| crystal | space group | system | theory | remark | EA [eV] | measured |
|---|---|---|---|---|---|---|
| chalcopyrite CuAlS2 | I-42d | (110) surface, 7.5 Å film | PBE | - | 3.73 | - |
| MnBi2Te4 | R-3m, No. 166 | two-dimensional crystal, 1L | LDA | - | 4.18 | - |
| Na2ZnGeO4 (110) | C2221, No. 20 | 10.9 Å slab | PBEsol+D3 | - | 2.82 | - |
| GaTeCl | Pnnm, No. 58 | two-dimensional crystal, 3-layer | HSE06+D3(BJ)-ATM | - | 3.98 | - |
| Al4P3As | Cm | (010) surface, 9.8 Å film | HSE06 | - | 4.49 | - |
| ordered In0.5Ga0.5N (11-20) | P3m1, No. 156 | 10.0 Å slab | PBEsol | - | 4.57 | - |
| alpha-GeTe | R3m | (11-20) surface, 12.5 Å film | RPBE | - | 3.71 | GeTe (R3m): electron affinity = 4.2 eV (2e+20 carriers per cm³, from Al-Al2O3-GeTe junction, tunnelling) |
| GaS | - | neutral vacancy on the sulfur sublattice in a sheet, 36 atoms per supercell | PBE | - | 4.73 | - |
| CdO | - | (10-10) surface slab, around 12 angstroms thick, outermost cadmium swapped out for magnesium | LDA | - | 4.92 | - |
| 3C-SiC (110) | - | d_slab = 15.4 Å, hydrogen termination | PBEsol | - | 3.50 | - |
| ordered MgTe0.25Se0.75 (11-20) | R3m, No. 160 | 8.7 Å slab | PBE | - | 3.49 | - |
| Ga3Te2Se | Cm, No. 8 | two-dimensional crystal, 2-layer | PBE0@PBE | doubtful | 3.02 | - |